First-principles data

Task: estimate the HSE06 result for an isolated sheet of Ta2Se.
Answer: WF 3.61 eV

Task: estimate the r2SCAN result for BaSr2Fe2Si4O14 in C2.
Answer: average distance from Fe to its 2 nearest neighbors 1.906 Å

Task: estimate the PBEsol+U result for Rh substituting for Ni in Ni2SiO4 in Fd-3m (1 in 16).
Answer: total magnetic moment per cell 31 μB and largest on-site spin moment 1.797 μB

Task: estimate the r²SCAN+rVV10 result for the GaAlP2 (11-20) surface in R-3m (9.6 Å thick).
Answer: CBM depth below vacuum 4.29 eV

Task: estimate the r2SCAN result for the (110) surface of AmP in Fm-3m (11.9 Å film).
Answer: D(E) averaged from about 0.2 eV below to about 0.2 eV above E_F 1.359 states/eV per atom, spin polarization ratio near the Fermi energy 98.93 % and largest on-site spin moment 6.439 μB

Q: What does rMS-RPBEl give for a neutral Au vacancy defect (site 1 of 3) in Ba2Au4In3Sb in P-4m2 (supercell size: 30 atoms)?
A: The D(E) averaged from about 0.4 eV below to about 0.4 eV above E_F is 0.489 states/eV per atom.

Task: estimate the r²SCAN+D4 result for RbK4CuSb2 in R-3m.
Answer: calculated band gap 1.32 eV

Task: estimate the r2SCAN result for a neutral S vacancy defect (site 1 of 3) in Ba3Nb2S7 in I4/mmm (supercell size: 24 atoms).
Answer: average outward relaxation of the first-neighbor shell around the defect 0.354 Å and maximum atomic displacement in the host lattice 0.354 Å

Q: What does HISS give for the K5LiSb2 (10-10) surface in R-3m (8.6 Å thick)?
A: The WF is 2.53 eV.

Q: What does vdW-DF2 give for a neutral P vacancy (next to 2 Sc and 4 Y) in Y4ScP5 in I4/m (30-atom cell)?
A: The D(E) averaged from about 0.4 eV below to about 0.4 eV above E_F is 0.229 states/eV per atom.

Q: What does PBEsol give for the Cu2CdGeS3Te (010) surface in Cm (4.0 Å thick)?
A: The ionization potential is 5.68 eV.

Q: What does r2SCAN give for a Pb-for-Al substitution in Nb3Mo3PtAl in R3 (1 of 4 replaced)?
A: The D(E) averaged from about 0.4 eV below to about 0.4 eV above E_F is 0.987 states/eV per atom.

Q: What does PBEsol give for the Ba2VO4 (001) surface in I4/mmm (13.3 Å thick)?
A: The E_surf is 0.36 J m⁻².

Task: estimate the r2SCAN result for an Al-for-Si substitution (site 4 of 4) in TiSi4C5 in Cm (1 of 12 replaced).
Answer: energy of substitution 1.59 eV

Q: What does r2SCAN give for SrMgZn3O5 in Cm?
A: The volume per atom is 11.4 Å3/atom.

Task: estimate the r2SCAN result for a neutral Zr-on-Nb antisite in Zr3NbC2N2 in R-3m (32-atom cell).
Answer: D(E) averaged from about 0.4 eV below to about 0.4 eV above E_F 0.297 states/eV per atom

Task: estimate the r²SCAN+rVV10 result for a neutral Li vacancy defect (4-fold site) in Li2SO4 in Cmcm (supercell size: 42 atoms) (remark: doubtful: the moment doesn't fit the electron count, so bands are partly filled on this k-mesh).
Answer: total magnetic moment per cell 0.769 μB and largest on-site spin moment 0.058 μB

Task: estimate the PBEsol result for a neutral Ga-on-Mg antisite (next to 2 Ga and 10 Mg) in Mg14GaSn in P-6m2 (32-atom cell, from the pure elements).
Answer: formation energy E_f -0.19 eV

Task: estimate the PBEsol+SOC result for the AuCu3-type UAl3 (111) surface (4.9 Å thick) (remark: not the ground state).
Answer: E_surf 1.66 J m⁻²

Task: estimate the r2SCAN result for the TaMoSi2C4 (11-20) surface in P3m1 (6.3 Å thick).
Answer: D(E) averaged from about 0.2 eV below to about 0.2 eV above E_F 0.233 states/eV per atom

Task: estimate the r2SCAN result for a Se-for-Sb substitution (site 1 of 3) in Ga7P2As2Sb3 in Cm (1 of 9 replaced) (remark: doubtful).
Answer: energy of substitution -0.37 eV

Task: estimate the PET-OMAD-S (machine-learned potential) result for LaY2In6 in P6/mmm.
Answer: volume per atom 25.1 Å3/atom

Task: estimate the PBEsol result for the (110) surface of Bi3Te2Se2 in C2/m (4.2 Å film).
Answer: WF 4.57 eV

Q: What does r2SCAN give for neutral interstitial N in Mo4AlGeC2 in P-6m2 (supercell size: 32 atoms)?
A: The maximum atomic displacement in the host lattice is 0.117 Å.